[RPBE] Na at the Σ5 (210)/[001] symmetric tilt GB in body-centred cubic Mo, one solute atom per 0.89 nm² (remark: the same calculation in r2SCAN missed its lab check): segregation energy at the most stable site, relative to a substitutional site in bulk Mo (negative = favorable segregation) = -1.01 eV